{"formula": "orthorhombic Pt₂Pd₃La", "sg": "Cmmm", "xc": "r2SCAN meta-GGA", "calculated band gap [eV]": 0.00}
{"formula": "triclinic Se₈IBr", "sg": "P1", "xc": "rev-vdW-DF2", "magnetic moment [μB per atom]": 0.00}
{"formula": "rhombohedral MnKI₄", "sg": "R3̄", "xc": "DFT (PBE)", "magnetic moment [μB per atom]": 0.67}
{"formula": "tetragonal RhNaAs", "sg": "P4/nmm", "xc": "r2SCAN+rVV10", "density [g/cm³]": 5.96, "cohesive energy [eV/atom]": 3.91, "states at Fermi level [per eV per atom]": 0.631}
{"formula": "orthorhombic AgSeO₃", "sg": "Pnma", "xc": "r2SCAN meta-GGA", "volume [Å³ per atom]": 13.8}
{"formula": "monoclinic AuHgTlSe₂", "sg": "P2/c", "xc": "a learned potential, on a structure that the potential relaxed and DFT didn't", "volume by a learned potential, on a structure that it relaxed and DFT didn't [Å³ per atom]": 26.62, "formation energy by a learned potential, on a structure that it relaxed and DFT didn't [eV per atom]": -0.184, "energy above rivals by a learned potential, on a structure that it relaxed and DFT didn't [meV per atom]": 55}
{"formula": "hexagonal ruthenium monoboride", "sg": "P6₃/mmc", "xc": "r2SCAN meta-GGA", "magnetic moment [μB per atom]": 0.00}
{"formula": "Li5Te2Cl", "sg": "Imm2", "xc": "HSEsol", "calculated band gap [eV]": 3.38}
{"formula": "trigonal Sn₂AlCuEu₂", "sg": "P3m1", "xc": "r2SCAN+rVV10", "bulk modulus [GPa]": 49}
{"formula": "monoclinic Ca₂BN", "sg": "C2/m", "xc": "r2SCAN+rVV10", "volume [Å³ per atom]": 19.6}
{"formula": "trigonal Co₃O₅Cl", "sg": "P31m", "case": "double counting: following, kelvin: 600", "xc": "PBEsol+DMFT at 600 K, paramagnetic", "paramagnet's gap by DMFT [eV]": 0.0, "mass enhancement by DMFT": 1.7, "electronic heat capacity coefficient γ by DMFT, per formula unit [mJ/(mol K²)]": 26.9, "paramagnet's largest lasting local moment along one axis by DMFT [μB]": 0.5, "largest instantaneous local moment along one axis by DMFT [μB]": 1.44}
{"formula": "rhombohedral Pt₃TbGe₄", "sg": "R3̄m", "xc": "r2SCAN meta-GGA", "formation energy [eV per atom]": -0.65}
{"formula": "orthorhombic Rh₅Y₂B₂", "sg": "Pbam", "xc": "r2SCAN meta-GGA", "calculated band gap [eV]": 0.00}
{"formula": "GdPdAs", "sg": "R3m", "xc": "r2SCAN meta-GGA", "remark": "the magnetic order is undecided", "largest atomic moment [μB]": 7.04, "magnetisation [T]": 0.00, "size of the spin polarisation at Fermi level [%]": 0.0, "lead of parallel spins over the best other order [meV per magnetic atom]": -2}
{"formula": "hexagonal HgBaO₂", "sg": "P6₃22", "xc": "r2SCANh", "calculated least direct gap [eV]": 3.72, "density [g/cm³]": 7.28, "energy above competing phases [meV/atom]": 52}
{"formula": "tetragonal GaMgSc", "sg": "P4/nmm", "xc": "r2SCAN meta-GGA", "calculated band gap [eV]": 0.00}
{"formula": "hexagonal PtLi₂P", "sg": "P6₃/mmc", "xc": "r2SCAN meta-GGA", "density [g/cm³]": 6.91, "cohesive energy [eV/atom]": 3.85, "states at Fermi level [per eV per atom]": 0.33}
{"formula": "BaAu2Se2", "sg": "P41212", "xc": "r2SCAN meta-GGA", "calculated least direct gap [eV]": 1.66}
{"formula": "trigonal Cr₃O₈", "sg": "P3̄", "xc": "r2SCAN meta-GGA", "largest atomic moment [μB]": 1.57, "magnetisation [T]": 0.00, "lead of parallel spins over the best other order [meV per magnetic atom]": -3}
{"formula": "hexagonal Al₂Hf", "sg": "P6/mmm", "xc": "r2SCAN meta-GGA", "formation energy [eV per atom]": -0.39}
{"formula": "Cs2CdBr4", "sg": "Ama2", "xc": "DFT (PBE)", "density [g/cm³]": 3.54, "energy above competing phases [meV/atom]": 6, "cohesive energy [eV/atom]": 2.55}
{"formula": "triclinic Ca₃MnO₇H₅", "sg": "P1̄", "xc": "r2SCAN+U+rVV10", "calculated least direct gap [eV]": 1.57}
{"formula": "orthorhombic LuLiGeO₄", "sg": "Cmcm", "xc": "r2SCAN meta-GGA", "formation energy [eV per atom]": -2.68}
{"formula": "rhombohedral Ga₃Rh₃NiMn", "sg": "R3̄m", "xc": "DFT (PBE)", "volume [Å³ per atom]": 13.6}